{"compound": "tetragonal ordered Ga0.5Al0.5P(100) surface", "space_group": "P-4m2", "system": "17.3 Å slab", "method": "HSE06@PBE", "ionization potential (IP) [eV]": 5.96}
{"compound": "tetragonal cadmium thioaluminate", "space_group": "I4_1/amd", "system": "Zn_Cd center, site fraction 1/4", "method": "PET-OMat-S (machine-learned potential)", "ΔE_sub [eV]": -0.37}
{"compound": "α-lanthanum dicarbide", "system": "N_C center, site fraction 1/16", "method": "rVV10", "density of states within about 0.4 eV of the Fermi energy [states/eV per atom]": 0.353}
{"compound": "tetragonal Ba2F2ICl", "space_group": "P4mm", "method": "SevenNet-l3i5 (machine-learned potential)", "volume per atom [A^3/atom]": 28.4}